Calculated properties

optB88-vdW//r²SCAN+rVV10 run on clean Rh(111) surface, MoF6 adsorbed, supercell area of 0.99 nm² (remark: not checked against measurements; its electronic state is in doubt; r2SCAN+rVV10's magnetism here may be an artefact) finished: energy change on adsorption of the intact molecule (negative if bound) = -1.07 eV
HSE06-D3(BJ)//r²SCAN+rVV10 run on 4H-SiC(0001) surface with one OH group bonded to each topmost Si, reaction Ru(PhEt)(Et-chd) → Ru(PhEt)* + Et-chd (with further changes of bonds; Ru(PhEt)(Et-chd) = (1-ethyl-1,4-cyclohexadiene)(ethylbenzene)ruthenium), supercell area of 0.98 nm² (remark: not checked against measurements; on the hexagonally stacked one of this polytype's two terraces) finished: reaction energy including product desorption, relative to the separated reactants, with the surface annealed = 1.53 eV
optB88-vdW//r²SCAN+rVV10 run on bare Ru(0001), tricarbonyl(trimethylenemethane)ruthenium adsorbed on a full inhibitor layer of diethyl disulfide (bound by Et2S2 → 2 C2H5S*; 2.5 per nm²), 1.57 nm² cell (remark: not checked against measurements) finished: energy change on adsorption of the intact molecule (negative if bound) = -0.51 eV
transition-state theory on HSE06-D3(BJ)//r²SCAN+rVV10 run on amorphous Al2O3 with 7.2×10¹⁴ OH/cm², reaction O-H* + MoO2Cl2 → O-MoO2Cl* + HCl at a full inhibitor layer of acetylacetone (enol) (bound by Hacac + OH* → C5H7O2* + H2O; 3.6 per nm²), less one molecule per cell,, 1.11 nm² surface unit cell, gas-phase pressure of 10 Pa (remark: not checked against measurements; from a constrained structure, not a true saddle; one patch of a glass that a learned potential made; the slab has a lower form; the top may be a constrained point on the way into the layer; with estimated vibrations) finished: log₁₀ of the net reaction rate per surface site (s⁻¹) at 250 °C, side reactions ignored = 0.2, log₁₀ of the net reaction rate per surface site (s⁻¹) at 400 °C, side reactions ignored = -0.1, log₁₀ of the net reaction rate per surface site (s⁻¹) at 550 °C, side reactions ignored = -0.3